Calculated properties

When LiCuNb2Se6 (space group R3, rhombohedral) is calculated with PBEsol, the mixing enthalpy with respect to R-3 CuNbSe3 and R-3 LiNbSe3 is 6.466 meV atom⁻¹.